First-principles data

GaAs0.875Sb0.125/In0.5Al0.5As on InP(001) / HSE06 + SOC / conduction band offset of the second layer with respect to the first layer: 0.316 eV / valence band offset of the first layer with respect to the second layer: 0.545 eV / calculated energy gap of the first layer: 0.569 eV / calculated energy gap of the second layer: 1.429 eV
Pmmn Cu3Sn(001)/Cm AlGa3N4(010) [wurtzite (11-20)] interface / r²SCAN+rVV10 with HSE06 band edges (remark: this method failed a lab check: a barrier's change between two metals on one substrate) / n-type Schottky barrier height: 1.54 eV / p-type Schottky barrier height: 2.19 eV
Pm-3m SrTiO3(100) covered by I-42m Cu2HgSiTe4(001) / r²SCAN+rVV10 / work of separation: 0.65 J/m^2 / minimum interfacial distance: 1.92 Å / dipole potential step across the interface: 1.92 eV
Im-3m K(110)/Cm B4C(010) interface / r²SCAN+rVV10 with HSE06 band edges (remark: this method failed a lab check: a barrier's change between two metals on one substrate) / n-type Schottky barrier height: 2.21 eV / p-type Schottky barrier height: 1.58 eV
diamond(100) contacted by Ta / r²SCAN with HSE06 band edges (remark: this method failed its lab check) / n-type Schottky barrier height: 4.00 eV / p-type Schottky barrier height: 1.29 eV [experiment: Ta on C (diamond): Schottky barrier for holes 0.8 eV ((001) face, hydrogen-terminated surface, I-V)]
P3221 SiO2(10-10) covered by P-43m Cu3VS4(110) / r²SCAN+rVV10 / minimum interfacial distance: 1.81 Å
Cu as an interstitial at the interface of SiO2 on Si0.75Ge0.25(001), 0.83×10¹⁴ per cm² / r2SCAN meta-GGA (remark: a nearly equal site gives another shift; an idealized interface; this method failed its lab check) / segregation energy E_seg from the Si0.75Ge0.25 interior: 0.08 eV
Si/amorphous Ti2Y2O7 interface / r²SCAN with hybrid band edges (remark: a learned potential made the glass; this method failed its lab check) / electron barrier height: 0.731 eV / hole barrier height: 3.373 eV
Cmcm YSi(010) on P63/mmc LiO(10-10) / r²SCAN+rVV10 (remark: this method failed a lab check: work of separation) / work of separation: 4.16 J/m^2
Cd(0001)–IrSi(011) interface / r²SCAN+rVV10 / work of separation: 1.61 J/m^2 / work of adhesion (limited to the metal's work of cohesion): 0.92 J/m^2 / Young's contact angle: 0 deg / interfacial distance: 2.03 Å
Cmcm MgTi2O5(110)/Cmcm Ca3VN3(100) heterojunction / r²SCAN+rVV10 with HSE06 band edges / valence band offset of the film with respect to the substrate: -3.30 eV / conduction band offset of the film with respect to the substrate: -0.75 eV
Ag(111)–CaWO4(001) interface / r²SCAN+rVV10 / interfacial distance: 2.52 Å
diamond(100) contacted by RhO2 / r2SCAN meta-GGA / specific interface energy γ_i: 2.06 J/m^2
Cmcm ZrSi2(010) covered by Pm-3n V3Sn(100) / r²SCAN+rVV10 / work of separation: 3.85 J/m^2 / minimum interfacial distance: 2.26 Å / contact potential difference Φ(film) − Φ(substrate): -1.41 eV
Si(111) contacted by PdPb2 / r²SCAN with HSE06 band edges (remark: this method failed its lab check) / n-type Schottky barrier height: 0.64 eV / p-type Schottky barrier height: 0.48 eV
Pca21 ZrO2(210) covered by P-6m2 WN(0001) / r²SCAN+rVV10 / minimum interfacial distance: 1.97 Å / dipole potential step across the interface: 1.46 eV
R-3 ZnSnF6(01-12) covered by Pm-3m LaMg(111) / r²SCAN+rVV10 (remark: this method failed a lab check: work of separation) / work of separation: 3.44 J/m^2
largely disordered BaOs electrode on amorphous Al2O3, interfacial oxygen 2 nm⁻² / r2SCAN meta-GGA (remark: a learned potential made the glass; this method failed its lab check) / effective metal work function: 2.956 eV
Pt2Si on Si(110), with segregated Mg / r2SCAN meta-GGA / specific interface energy γ_i: 0.31 J/m^2
amorphous SiO2/largely crystalline HfO2 with an oxide layer whose cations are 75% Th and 25% Mg / r2SCAN meta-GGA (remark: a learned potential made the glass) / threshold-voltage change (ΔV_TH): -0.426 V / increase in total thickness (Δd): 2.753 Å / (E − E_crystalline oxide) per cation: 0.479 eV
I4/mmm Ca4Bi2O(001) on I4/mmm Ba4As2O(001) / r²SCAN+rVV10 / work of separation: 0.50 J/m^2 / minimum interfacial distance: 3.08 Å / dipole potential step across the interface: 1.84 eV
I41/amd HfSiO4(101) covered by P6/mmm NbAu2(11-20) / r²SCAN+rVV10 / minimum interfacial distance: 2.12 Å / dipole potential step across the interface: 1.67 eV
Cmmm Nb5B6(010)/P42/nmc ZrO2(001) interface / r²SCAN+rVV10 with HSE06 band edges (remark: this method failed a lab check: a barrier's change between two metals on one substrate) / n-type Schottky barrier height: 1.33 eV / p-type Schottky barrier height: 4.36 eV
I-42d ZnSnSb2(110)/P-4m2 InGaSb2(112) [zincblende (110)] heterojunction, lattice match 2 / r²SCAN+rVV10 (remark: not checked against measurements) / valence band offset of the film with respect to the substrate: 0.01 eV / conduction band offset of the film with respect to the substrate: 0.21 eV